binary-encounter-Bethe (BEB) theory on Hartree-Fock orbitals with an ωB97M-V threshold run on gaseous GaMe(OAc), name: (acetato)(methyl)gallium (remark: this method missed its lab check) finished: peak total electron-impact ionization cross section = 12.5 Å²